Calculated properties

Calculations on manganese titanate-II (-2.25% biaxial strain in the (0001) plane, other dimensions held) with r2SCAN yield a magnetic moment of 0.00 μ_B/atom.

With RPBE, we obtain for Mn2PdCo3 (space group #156) (+6.75% shear strain between [0001] and [11-20]) a magnetic moment of 0.92 μ_B/atom.

With HSE06, we obtain for Nd4PbSrO8 (space group #38) (+1.5% biaxial strain in the (010) plane) a magnetic moment of 0.86 μ_B/atom.

Calculations on a nanosheet of YGdBr6 with HSE06 yield a magnetic moment of 0.88 μ_B/atom.

Calculations on Co7Mn (space group #35) (+3% uniaxial strain along [100]) with r2SCAN yield a magnetic moment of 1.95 μ_B/atom.

Calculations on CoCu2Al3 (space group P4/mmm) with PW91 yield a magnetic moment of 0.08 μ_B/atom.

Calculations on AgCuCo2Nb2 (space group #51) (+4.5% shear strain between [100] and [010]) with AM05 yield a magnetic moment of 0.15 μ_B/atom.

Calculations on CrZn2Ge2 (space group #44) with PBEsol yield a magnetic moment of 0.36 μ_B/atom.

Calculations on Ni (nickel) with SCAN yield a magnetic moment of 0.75 μ_B/atom. In the lab, it shows a saturation moment per atom of 0.61 μB (fcc, 298 K).

Calculations on MnNi2Al (space group Fm-3m) (-3% uniaxial strain along [001]) with PBEsol yield a magnetic moment of 1.02 μ_B/atom.

Calculations on CsCl-type cobalt monosilicide with PBEsol yield a magnetic moment of 0.24 μ_B/atom.

With PBE, we obtain for RuCo (space group Cm) (-3% uniaxial strain along [001]) a magnetic moment of 0.21 μ_B/atom.

With PBE+U, we obtain for GdWO4Br (gadolinium bromotungstate) (space group #2) a magnetic moment of 1.00 μ_B/atom.

Calculations on Cr4SrBaO8 (space group #71) with r2SCAN yield a magnetic moment of 0.00 μ_B/atom.

With PBEsol, we obtain for MnCuSb (space group #119) (+0.75% biaxial strain in the (110) plane) a magnetic moment of 0.00 μ_B/atom.

With HSE06, we obtain for H4MnO2BrCl (space group #8) (+1% uniaxial strain along [010]) a magnetic moment of 0.56 μ_B/atom.